Formula & Symmetry & Case & Functional & Remark & Result \\
\hline
high-Σ asymmetric grain boundary in fcc Rh (Σ75, 52.2°, planes (3 -4 0)/(2 -11 10)) with interstitial C & - & 141 sites prescreened with a machine-learned potential, this one at rank 17 from the most stable, 0.92 solute atoms per square nanometre & PBEsol + Landauer transport & the same calculation in r2SCAN missed its lab check on pure metals' clean boundaries & excess specific resistance relative to the clean boundary 0.007 fΩ m²; specific resistance 0.431 fΩ m²; R̄ (incident from (3 -4 0) grain) 50.2 %; R̄ (incident from (2 -11 10) grain) 49.6 %; Landauer–Büttiker conductance per unit area 1.159 ×10¹⁵ S/m² \\
bare TiN(100) slab & - & reaction [C4H9S]* + Mo(cht)(CO)3 → [C4H9S]Mo(cht)(CO)2* + CO (Mo(cht)(CO)3 = tricarbonyl(cycloheptatriene)molybdenum) at a full inhibitor layer of butanethiol (bound by BuSH → C4H9S* + ½ H2; 5.6 per nm²), lateral cell area 1.78 nm², under 10 Pa of gas & transition-state theory on optB88-vdW//r2SCAN+rVV10 & not checked against measurements; from a constrained structure, not a true saddle; the reference layer relaxed to a lower form; with estimated vibrations & log10 of the reaction probability per surface collision at 250 °C -54.3 \\
CH$_3$N(CH)CH$_3$(ads) → CH$_3$N(CH)CH$_2$(ads) + H(ads) on the Cu(111) surface & - & - & r2SCAN+rVV10//rev-vdW-DF2 & not checked against measurements & ΔE$_r$ (each adsorbed species calculated separately) 0.35 eV \\
Si(111), with one Cl on each top Si atom, after replacing 7.8 Cl per nm² by F & - & 1.15 nm² cell & r2SCAN+rVV10 & this method missed its lab check on level shifts & vacuum level offset between the modified and unmodified surfaces (modified minus unmodified), referenced to the bulk-like region of the slab 0.80 eV \\
the gas-phase ligand exchange IrF6 + Al(C2H5)3 → Ir(C2H5)F5 + Al(C2H5)2F & - & - & ωB97M-V//ωB97X-D3(BJ) & not checked against measurements; strong spin-orbit coupling is left out & transition-state enthalpy at 298 K (relative to the separated reactants, quartet path, step 2 of 2) -245.4 kJ/mol \\
a shorted capacitor of wurtzite Al0.75Sc0.25N (0001) between Si-ended NiSi2(111) electrodes & - & 8 cation planes thick, ordered alloy with zigzag chains of the rarer cation, fluorite-type NiSi2 strained to fit the film, abrupt single-domain model & RPBE on r2SCAN+rVV10 geometries & the same calculation in r2SCAN+rVV10 missed its lab check; includes any change in the interface's bonding & change in electron barrier height on polarisation reversal (pointing away from the electrode minus towards it) 0.08 eV \\
SnO2 (P42/mnm) with Mo on 6.25% of the Sn sites (1.7×10²¹ cm⁻³) & - & periodic array of neutral dopants, at the undoped r2SCAN lattice, no spin-orbit coupling & TASK on r2SCAN geometries & not checked against measurements & mean energy of the minority-spin Mo d level in the conduction band (above the valence band edge) 4.73 eV; bottom of the minority-spin Mo d level in the conduction band (above the valence band edge) 4.34 eV; top of the minority-spin Mo d level in the conduction band (above the valence band edge) 5.49 eV; electron occupancy of the spin-down (minority) Mo d level in the conduction band 0.0 %; share on Mo of the minority-spin Mo d level in the conduction band 70 % \\
bare a-Al$_2$O$_3$ surface & - & Hf atom (in Cl3Hf; bonded to 3 Cl, and to 2 O of the surface) of reacted HfCl4 (split into Cl3Hf (on Al and O) and Cl (on Al)), at a coverage of 0.90/nm² & r2SCAN+rVV10 & one small patch, and a learned potential made the glass; other products may be lower & distance from Hf to its nearest bonded Cl neighbour 2.30 Å; longest Hf–Cl bond length 2.51 Å; shortest Hf–O_surf bond distance 1.98 Å; longest adsorbate–surface Hf–O bond 2.12 Å; z coordinate relative to the highest non-hydrogen atom of the slab without adsorbate 1.4 Å \\
Si substituting for Al at the Σ5 (310)[001] symmetric tilt grain boundary in CsCl-type RuAl & - & 1.18 solute atoms per nm² & r2SCAN + Landauer transport & this method missed its lab check on pure metals' clean boundaries; may not be converged & excess specific resistance relative to the clean boundary 0.080 fΩ m²; specific resistance 2.47 fΩ m²; mean reflection coefficient for electrons 76.3 %; Landauer–Büttiker conductance per unit area 0.3093 ×10¹⁵ S/m² \\
non-crystalline In-Zn oxide of metal composition In:Zn = 1:1 & - & In atom (bonded to 4 O; to 5 O without the defect; 2.71 Å from the defect) at an O vacancy (charge +2; the missing O was bonded to 4 In; nearest metals In at 1.8 Å, In at 2.3 Å, In at 2.7 Å, In at 2.7 Å and In at 3.4 Å) & LAK on r2SCAN geometries & such values missed their lab check, which had only other elements; a learned potential made the glass; the structure isn't a minimum in HSE06; includes a lasting rearrangement of the glass & nuclear quadrupole interaction constant C_Q(¹¹⁵In) -154 MHz \\
As-site-doped InAs (F-43m) with 5.6×10²⁰ S atoms per cm³ (3.12% of that sublattice) & - & without spin-orbit coupling, r2SCAN+rVV10 cell size and shape kept as before doping, periodically spaced neutral dopants & HSE06 on r2SCAN geometries & this method missed its lab check & computed shift in bandgap energy from the undoped to the doped crystal (host-like band edges) -0.056 eV \\
gaseous FeCp(SiH3)(CO) & - & name: carbonyl(cyclopentadienyl)(silyl)iron & binary-encounter-Bethe (BEB) theory on Hartree-Fock orbitals with an ωB97M-V threshold & not checked against measurements; Hartree-Fock's electronic state may differ from DFT's & Maxwellian-averaged ionization rate coefficient at an electron temperature of 2 eV 8.4e-16 m³/s; Maxwellian-averaged ionization rate coefficient at an electron temperature of 3 eV 5.2e-15 m³/s; Maxwellian-averaged ionization rate coefficient at an electron temperature of 5 eV 2.9e-14 m³/s; Maxwellian-averaged ionization rate coefficient at an electron temperature of 10 eV 1.4e-13 m³/s \\
HfCl$_4$ adsorbed on monolayer MoS$_2$ (freestanding) & - & non-dissociative adsorption, θ = 0.72 nm⁻² & RPA@PBEsol//r2SCAN+rVV10 & not checked against measurements & adsorbate binding energy E$_b$ (more negative = stronger binding) -0.40 eV \\
SnO2 (P42/mnm) with W on 6.25% of the Sn sites (1.7×10²¹ cm⁻³) & - & periodic array of neutral dopants, at the undoped r2SCAN lattice, no spin-orbit coupling & TASK on r2SCAN geometries & the same calculation in HSE06 missed its lab check; dopant states pin the Fermi level, so the carrier count is an estimate & Burstein–Moss shift ΔE$_{BM}$ (undoped host, rigid bands, same electron concentration) 0.791 eV; m*$_e$,opt of the undoped host in the RBA at matched carrier density 0.339 m0; ħω_p (unscreened, undoped host in the RBA, equal electron density) 1.30 eV \\
α-cristobalite SiO$_2$(101) surface with 4.9 single silanols/nm² & - & etch step (*NH)(*O)2SiF + CH3F(g) → (*NH)(*O)SiF2 + *OCH3 (CH3F breaking the Si-O back bond; NH in place of one of the site's O neighbours), cell area 1.63 nm² & transition-state theory on r2SCAN+rVV10 & this method missed its lab check on barriers & log₁₀ of the barrier-crossing rate (s⁻¹ per free site) from the gas phase at 25 °C and 1 Torr -46.8; log₁₀ of the barrier-crossing rate (s⁻¹ per free site) from the gas phase at 250 °C and 1 Torr -26.2; log₁₀ of the barrier-crossing rate (s⁻¹ per free site) from the gas phase at 600 °C and 1 Torr -15.0; log10 of the rate constant in s⁻¹ for reaction from the adsorbed state at 25 °C -43.7; log10 of the rate constant in s⁻¹ for reaction from the adsorbed state at 250 °C -20.3; log10 of the rate constant in s⁻¹ for reaction from the adsorbed state at 600 °C -7.7 \\
formation of the loosely bound complex AlH$_2$(NH$_3$)⁻ and a free H atom by DEA to AlH$_3$(NH$_3$) in the gas phase & - & - & ωB97M-V//ωB97X-D3(BJ) & not checked against measurements & thermodynamic threshold (T = 0 K) 3.40 eV \\
CsCl-type RuAl(110) / about 10 Å of melt-quenched Ti2ON / CsCl-type RuAl(110) junction & - & min. energy over 3 small samples, stack read from bottom to top, orientation relationship: close-packed rows parallel & RPBE & the same calculation in r2SCAN missed its lab check; a learned potential made the glass; the film is partly ordered & rigid work of separation at the weakest rigid cut 2.90 J/m^2; relaxed work of separation at the weakest unrelaxed cut 0.85 J/m^2; rigid work of separation (between the lower RuAl and the Ti2ON) 3.94 J/m²; rigid work of separation (between the Ti2ON and the upper RuAl) 4.32 J/m² \\
gas-phase reaction GeCl(NMe2)3 → GeCl(NMe2)2 + NMe2 & - & - & a collision-limit estimate on CCSD(T)//PBE0-D3(BJ) & not checked against measurements & upper-limit estimate of log10(k$_∞$ / s⁻¹) at T = 200 °C -14.1; upper-limit estimate of log10(k$_∞$ / s⁻¹) at T = 300 °C -8.1; upper-limit estimate of log10(k$_∞$ / s⁻¹) at T = 400 °C -3.9 \\
monoclinic hafnium dioxide & P2$_1$/c & H–C defect pair (H$_{i}$–C$_{O}$), charge 0, spin 1/2, on the O site with 3 Hf at a mean 2.08 Å, about C1 symmetry, nucleus: O with 3 Hf at 2.05 to 2.13 Å, 2.86 Å from the atom with the most spin & PBEsol on HSE06 geometries & this charge is never the stable one & isotropic hyperfine parameter a for ¹⁷O -10.1 MHz; uniaxial hyperfine constant b of the oxygen-17 nucleus (A∥ = a + 2b) -5.66 MHz; quadrupolar coupling constant χ of oxygen-17 -0.64 MHz; Voronoi atomic spin population ρ 0.041 electrons \\
O-site N dopant in amorphous InGaZnO (In/Ga/Zn = 2/1/1) & - & - & HSE06 (relaxed in HSE06) & a learned potential made the glass; not checked against measurements, and a related check on crystals missed & standard deviation of the ε(+1/-1) transition level across defect sites 0.23 eV; standard deviation of the ε(+1/0) transition level across defect sites 0.40 eV; standard deviation of the ε(0/-1) transition level across defect sites 0.35 eV; site-to-site standard deviation of the charge transition level ε(+1/-1) relative to the VBM 0.24 eV; site-to-site standard deviation of the charge transition level ε(+1/0) relative to the VBM 0.40 eV; site-to-site standard deviation of the charge transition level ε(0/-1) relative to the VBM 0.36 eV \\
gas-phase reaction WHF3 → WF2 + HF & - & - & r2SCAN-D4//PBE0-D3(BJ) & not checked against measurements; the saddle lies below the separated products & Δ‡H at 298 K (one step) 273.4 kJ/mol \\
Ta in place of one Si atom in the top plane of the Si-terminated IrSi(011) surface & - & axes b < a < c & rev-vdW-DF2 & this method missed its lab check on pure metals & reaction energy ΔE for host + Ta(s) → Ta-substituted host + Si(s) 1.40 eV \\
gallium(III) arsenide (GaAs) & F-43m & interstitial Cu at the (110) antiphase boundary, after an in-plane translation from the ideal structure, charge state +1, relative to its most stable bulk site & PBEsol on rescaled r2SCAN geometries (VASP) & not checked against measurements & site energy at 1.9 Å from the fault center with 3 As and 3 Ga neighbors -0.060 eV \\
ScF$_3$(100), fivefold site & - & reaction Sc* + 3 F* + 2 HBr(g) → Sc vacancy + ScFBr2(g) + 2 HF(g) at a top Sc atom (originally bonded to 5 F), 1.62 nm² supercell & ωB97M-V//r2SCAN+rVV10 & r2SCAN+rVV10 missed its lab check on which materials etch; the vacancy's form may be peculiar to r2SCAN+rVV10 & energy change of the overall reaction per etched atom 5.65 eV \\
a-InGaZnO$_4$ (cooling rate 270 K/ps) & - & O atom (bonded to 2 In and 1 Zn at 1.93 to 2.13 Å), sample 6, generated by quenching, no defect introduced & r2SCAN with semicore states & such values missed their lab check; a learned potential made the glass & ¹⁷O C_Q 3.71 MHz \\
Si$_2$H$_6$(ads) on (CH$_3$)$_3$CN-precovered Mo(110) with a (CH$_3$)$_3$CN areal density of 2.9 × 10^14 cm⁻² & - & supercell area of 1.75 nm² & optB88-vdW//rev-vdW-DF2 & the same calculation in rev-vdW-DF2 missed its lab check on clean surfaces; it may split as it lands & adsorption energy ΔE$_{ads}$ (exothermic negative) -0.45 eV \\
substrate-free ZrO$_2$ film with a thickness of 6 cation layers, cut parallel to the (001) plane of the polar Pca21 crystal & - & polarization along c, 1×2 surface cell, positive and negative polar surfaces bearing 2 OH⁻ and 2 H⁺ respectively, Sr-doped (1 on Zr sites, with 1 O vacancy, per 53 Å² cell), dopants in the surface cation layer on the negative side & r2SCAN+rVV10 & not checked against measurements & dopant solution energy (rocksalt SrO consumed, monoclinic ZrO$_2$ formed) -1.432 eV per Sr \\
interstitial H in non-crystalline In-Ga oxide of metal ratio In:Ga = 1:1 & - & - & DD-PBE0 & a learned potential made the glass; not checked against measurements; some of its traps are shallow in r2SCAN, and may ionise in a larger cell & spread (σ) between samples of the ε(+1/-1) level, each charge at its own most stable site 0.21 eV \\
indium(III) phosphide (InP) & F-43m & compressive loading in the [111] direction, uniaxial stress state & RPBE & - & true compressive stress at 23% compression 16.0 GPa; true compressive stress at 24% compression 15.7 GPa; true compressive stress at 25% compression 15.6 GPa; true compressive stress at 26% compression 14.2 GPa \\
Pca2₁ Hf$_{0.5}$Zr$_{0.5}$O$_2$ with 6.25% Gd on cation sites and 3.12% F on anion sites & - & stress-free, one Hf$_{15}$Zr$_{15}$Gd$_2$O$_{62}$F$_2$ SQS, monodomain, 1 = long axis, 3 = polarization direction with fluorite as the nonpolar reference & PBEsol & not checked against measurements & piezoelectric coefficient e$_{33}$ -1.41 C m⁻²; piezoelectric coefficient e$_{31}$ -1.48 C m⁻²; piezoelectric coefficient e$_{32}$ -1.54 C m⁻²; piezoelectric coefficient e$_{15}$ -0.24 C m⁻²; piezoelectric coefficient e$_{24}$ 0.72 C m⁻² \\
bare cobalt(0001) & - & reaction AlMe2(OiPr) → C5H12AlO* + H* (by C-H scission; AlMe2(OiPr) = isopropoxodimethylaluminium), lateral cell area 0.84 nm², under 10 Pa of gas & transition-state theory on rev-vdW-DF2//r2SCAN+rVV10 & this method missed its lab check on sticking probabilities; with estimated vibrations & Arrhenius activation energy E$_a$ with the adsorbed state as initial state, T = 250 °C 0.19 eV; lg(k/s⁻¹) for the reaction starting from the adsorbed state, 250 °C 10.3; log10 of the back-reaction rate constant in s⁻¹ at 250 °C 4.1; log10 of the reaction probability per surface collision at 250 °C 0.0 \\
Ge (Fd-3m) with In on 1.85% of the Ge sites (8.1×10²⁰ cm⁻³) & - & periodic array of neutral dopants, at the undoped r2SCAN lattice, no spin-orbit coupling, conduction band edge taken at L & HSE06 on r2SCAN geometries & not checked against measurements & E$_{VBM}$ − E$_F$ of the pure host at equal hole concentration with a homogeneous compensating background charge 0.367 eV \\